Calculated properties

| Crystal | Symmetry | Case | Functional | Remark | Result |
|---|---|---|---|---|---|
| Ga2AlB2N5 | Imm2 | under +5.4% shear between [010] and [001] | r²SCAN | - | mean nearest-neighbour distance 1.686 Å; shortest Ga nearest-neighbour distance 1.890 Å; longest center-to-vertex distance in the Ga coordination polyhedron 1.945 Å |
| Zr3PtS6Se2 | P3m1 | -4.5% biaxial strain in the (0001) plane, other dimensions held | HSE06+D3 | - | mean nearest-neighbour distance 2.497 Å; shortest Se nearest-neighbour distance 2.449 Å; longest center-to-vertex distance in the Se coordination polyhedron 2.635 Å |
| SiCl3 | R-3 | under +0.75% shear between [1-100] and [11-20] | HSE06+D3 | - | mean nearest-neighbour distance 2.028 Å; shortest Cl nearest-neighbour distance 2.028 Å; longest center-to-vertex distance in the Cl coordination polyhedron 2.028 Å |
| Na2Se5 | C2/m | under +2.25% shear between [001] and [010] | HSE | - | mean nearest-neighbour distance 2.587 Å; shortest Na nearest-neighbour distance 3.015 Å; longest center-to-vertex distance in the Na coordination polyhedron 3.664 Å |
| ordered In0.6Ga0.4P | R-3m | at the lattice parameters of In3Al2P5 | r²SCAN | - | mean nearest-neighbour distance 2.630 Å; Ga-site bond length averaged over the 6 nearest neighbours 2.576 Å |
| Pd2Ni3GeSi3 | Amm2 | +1.2% shear strain between [010] and [100] | r²SCAN | - | mean nearest-neighbour distance 2.382 Å; shortest Ge nearest-neighbour distance 2.558 Å; longest center-to-vertex distance in the Ge coordination polyhedron 2.801 Å |
| Y5P4Sb | R-3m | -4.5% biaxial strain in the (10-10) plane, other dimensions held | r²SCAN | - | mean nearest-neighbour distance 2.751 Å; shortest Y nearest-neighbour distance 2.715 Å; longest center-to-vertex distance in the Y coordination polyhedron 3.008 Å |
| La3Hg3Bi4 | I-43d | at the lattice parameters of La3Au3Bi4 | r²SCAN | - | mean nearest-neighbour distance 3.034 Å; Hg-site bond length averaged over the 8 nearest neighbours 3.076 Å |
| Cu2ZnO4 | I41/a | (001) biaxial strain, ε∥ = +2.4%, ε⊥ = 0 | r²SCAN | - | mean nearest-neighbour distance 1.891 Å; shortest Cu nearest-neighbour distance 1.843 Å; longest center-to-vertex distance in the Cu coordination polyhedron 1.852 Å |
| SrNiCoSn2 | P4/nmm | on the lattice of SrNiIrSn2 | r²SCAN | - | mean nearest-neighbour distance 2.773 Å; Co-site bond length averaged over the 5 nearest neighbours 2.638 Å |
| Ti2Mo2C3 | R-3m | at the lattice parameters of Zr2Mo2C3 | r²SCAN | - | mean nearest-neighbour distance 2.170 Å; Ti-site bond length averaged over the 3 nearest neighbours 2.116 Å |
| VBr3 | C2/m | spins alternating (100) planes | r2SCAN+D3(BJ) | doubtful | mean nearest-neighbour distance 2.501 Å |
| YCu2GeP | I4mm | at the lattice parameters of YRu2GeP | r²SCAN | - | mean nearest-neighbour distance 2.533 Å; Cu-site bond length averaged over the 4 nearest neighbours 2.411 Å |
| RuNi5 | Amm2 | (010) biaxial strain, ε∥ = +3.6%, ε⊥ = 0 | GGA-PBEsol | - | mean nearest-neighbour distance 2.501 Å; shortest Ni nearest-neighbour distance 2.501 Å; longest center-to-vertex distance in the Ni coordination polyhedron 2.626 Å |
| CdSn3Zn2O6 | Cmm2 | at the lattice parameters of MgSn3Zn2O6 | r2SCAN+D3(BJ) | - | mean nearest-neighbour distance 2.064 Å; Cd-site bond length averaged over the 4 nearest neighbours 2.237 Å |
| SrSbO3 | C2/m | on the lattice of SrBiO3 | r²SCAN | - | mean nearest-neighbour distance 2.191 Å; Sb-site bond length averaged over the 6 nearest neighbours 2.188 Å |
| C9H5N | P-1 | (010) biaxial strain, ε∥ = +3%, ε⊥ = 0 | r2SCAN+D3(BJ) | - | mean nearest-neighbour distance 1.147 Å; shortest H nearest-neighbour distance 1.076 Å; longest center-to-vertex distance in the H coordination polyhedron 1.085 Å |
| Co2FeNiS6 | R3 | uniaxially strained by +1.5% along [0001], zero transverse strain | GGA-PBEsol | - | mean nearest-neighbour distance 2.192 Å; shortest Co nearest-neighbour distance 2.186 Å; longest center-to-vertex distance in the Co coordination polyhedron 2.279 Å |
| Zn2Fe3Ge | R-3m | 120° magnetic order | GGA-PBEsol | - | mean nearest-neighbour distance 2.473 Å |
| VTi2S2Se4 | P3m1 | at the lattice parameters of TaTi2S2Se4 | r2SCAN+D3(BJ) | - | mean nearest-neighbour distance 2.511 Å; V-site bond length averaged over the 6 nearest neighbours 2.433 Å |
| BaCdBiH | P4/nmm | on the lattice of BaCdBiF | GGA-PBEsol | - | mean nearest-neighbour distance 2.846 Å; H-site bond length averaged over the 4 nearest neighbours 2.693 Å |
| Cu2V2Se3S3 | Pm | uniaxially strained by +1.5% along [001], zero transverse strain | r2SCAN+D3(BJ) | - | mean nearest-neighbour distance 2.361 Å; shortest S nearest-neighbour distance 2.299 Å; longest center-to-vertex distance in the S coordination polyhedron 2.413 Å |
| ordered Ga0.5Al0.5Se | P-6m2 | (0001) biaxial strain, ε∥ = -3%, ε⊥ = 0 | HSE06+D3 | - | mean nearest-neighbour distance 2.417 Å; shortest Al nearest-neighbour distance 2.412 Å; longest center-to-vertex distance in the Al coordination polyhedron 2.570 Å |
| Rh2CoBi | I4/mmm | spins 120° spiral | GGA-PBEsol | - | mean nearest-neighbour distance 2.741 Å |
| Bi2Al3P3S3 | Pmm2 | on the lattice of In2Al3P3S3 | r²SCAN | - | mean nearest-neighbour distance 2.367 Å; Bi-site bond length averaged over the 4 nearest neighbours 2.692 Å |
| Cu2HgGeSe2Te2 | Amm2 | +3.6% uniaxial strain along [100], other dimensions held | r²SCAN | - | mean nearest-neighbour distance 2.538 Å; shortest Cu nearest-neighbour distance 2.438 Å; longest center-to-vertex distance in the Cu coordination polyhedron 2.624 Å |
| Ge2BiSbSe6 | Cm | at the lattice parameters of Ge2BiSbTe6 | GGA-PBEsol | - | mean nearest-neighbour distance 2.565 Å; average first-shell bond length around the Se site 3.003 Å |
| Ba2CaTcO6 | I4/m | - | GGA-PBEsol | doubtful: the cell's symmetry or starting geometry may have kept it from a lower structure | mean nearest-neighbour distance 2.139 Å |
| Sc2HfTiRu2Co2 | P4mm | +3.38% shear strain between [001] and [110] | r²SCAN | - | mean nearest-neighbour distance 2.653 Å; shortest Ti nearest-neighbour distance 2.590 Å; longest center-to-vertex distance in the Ti coordination polyhedron 2.694 Å |
| Y5Se7 | C2/m | at the lattice parameters of Y5S7 | r²SCAN | - | mean nearest-neighbour distance 2.728 Å; average first-shell bond length around the Se site 2.789 Å |
| Ca2SnGeO6 | I4/m | at the lattice parameters of Ca2TiGeO6 | HSE | - | mean nearest-neighbour distance 1.968 Å; Sn-site bond length averaged over the 6 nearest neighbours 1.998 Å |
| Mn3Cu5 | P2/m | at the lattice parameters of Mn3Pd5 | GGA-PBEsol | - | mean nearest-neighbour distance 2.686 Å; Cu-site bond length averaged over the 12 nearest neighbours 2.715 Å |